DFT results

a dielectric-dependent hybrid with spin–orbit coupling run on interface of BiIn0.25Y0.75O3 with Sr0.5Pb0.5ZrO3, coherently strained to (001)-oriented Sr0.5Pb0.5ZrO3 (remark: this method failed a lab check: barrier for electrons) finished: barrier height for electrons going from BiIn0.25Y0.75O3 to Sr0.5Pb0.5ZrO3 = 0.651 eV
r2SCAN+rVV10 with HSE06 band edges run on GeTe (11-20) (R3m) contacted by TiW (100) (Fd-3m) [bcc (100)] (remark: this method failed a lab check: a barrier's change between two metals on one substrate) finished: electron injection barrier = 0.57 eV
r2SCAN with hybrid band edges run on a-Ti0.8Mg0.2O1.54N0.17/4H-SiC (remark: a learned potential made the glass) finished: hole injection barrier = 1.424 eV
r2SCAN+rVV10 with HSE06 band edges run on Cmc21 Si2N2O(110) on Pnnm FeAs2(010) finished: barrier height for holes going from Si2N2O to FeAs2 = -1.87 eV, barrier height for electrons going from FeAs2 to Si2N2O = 3.46 eV
r2SCAN+rVV10 with HSE06 band edges run on Cu2HgGeS4 (001) (I-42m) covered by Si3Ge (110) (P-4m2) [diamond structure (100)] finished: barrier height for holes going from Si3Ge to Cu2HgGeS4 = 0.52 eV, barrier height for electrons going from Cu2HgGeS4 to Si3Ge = 0.27 eV
r2SCAN+rVV10 with HSE06 band edges run on Rb2Se (111) (Fm-3m) contacted by MoP2 (010) (Cmc2_1) (remark: this method failed a lab check: a barrier's change between two metals on one substrate) finished: electron injection barrier = 2.23 eV, hole injection barrier = 0.40 eV
r2SCAN run on a-Ge0.8Al0.2O1.9/GaN (remark: a learned potential made the glass) finished: gate dielectric density = 3.437 g cm⁻³, optical dielectric constant of the insulator = 2.549
HSE06 with spin–orbit coupling run on interface of AlGaAs (Al fraction 0.75) with Ge, coherently strained to (110)-oriented Cd0.1875Mg0.8125S finished: barrier height for holes going from Al0.75Ga0.25As to Ge = -1.099 eV, calculated energy gap of Al0.75Ga0.25As = 1.964 eV, calculated energy gap of Ge = 0.604 eV
r2SCAN with HSE06 band edges run on HfMo2/BP (001) (remark: this method failed its lab check) finished: electron injection barrier = 0.97 eV, hole injection barrier = 0.98 eV
r2SCAN+rVV10 run on CaMoO4 (001) (I4_1/a) with an Ag2O3 (010) (Fdd2) overlayer finished: work per unit area to separate the interface into two free surfaces = 1.07 J/m², shortest distance across the interface = 2.08 Å, interface dipole potential = 0.53 eV
r2SCAN+rVV10 run on Re (10-10) (P6_3/mmc) with a TiSi2 (001) (Cmcm) overlayer finished: work per unit area to separate the interface into two free surfaces = 4.54 J/m², shortest distance across the interface = 2.43 Å, ΔΦ (TiSi2 relative to Re) = -0.20 eV
r2SCAN+rVV10 run on SnO2 (100) (P4_2/mnm) with a BeO (11-20) (P6_3mc) overlayer finished: work per unit area to separate the interface into two free surfaces = 0.79 J/m², shortest distance across the interface = 1.71 Å, interface dipole potential = -0.40 eV